* Sc2HfIr3 [Cmmm]: r2SCAN R at λ = 450 nm 40 %, R at λ = 550 nm 44 %, R at λ = 633 nm 58 %, R at λ = 650 nm 60 %
* Pd2Am [Fd-3m]: r2SCAN interband ε_2 at 3 eV 13, interband ε_2 at 5 eV 6.8
* Cr5Te2Se6 [C2/m]: r2SCAN DOS at E_F 0.32 per eV per atom
* SnPbTeO6 [P-31c]: r2SCAN EFG V_zz (Pb) -8.11 ×10²¹ V/m², η of the EFG at Pb 0.00, EFG V_zz (Sn) 6.21 ×10²¹ V/m², η of the EFG at Sn 0.00, EFG V_zz (Te) 3.25 ×10²¹ V/m², η of the EFG at Te 0.00
* InY3N [Pm-3m]: r2SCAN bare conduction-electron plasma energy E_p 3.14 eV, lowest plasmon energy ħω_pl 0.71 eV, threshold photon energy ħω_ib for interband absorption 1.07 eV, width of the transparency window above the plasmon 0.36 eV, opaque-surface solar absorptance α_sol 52 %, luminous transmittance T_lum for a 10 nm thin film 24 %
* NaCl-type CeO: r2SCAN+U spectral position of the reflectivity minimum 560 nm, reflectivity at the dip wavelength 45 %
* Mg7Y2 [R-3m]: r2SCAN elastic tensor component C11 79.4 GPa, elastic tensor component C12 24.3 GPa, elastic tensor component C13 23.8 GPa, elastic tensor component C33 77.0 GPa, elastic tensor component C44 28.2 GPa, elastic tensor component C14 2.0 GPa
* ZrBiAgS4 [Imma]: HSE06 computed band gap 1.36 eV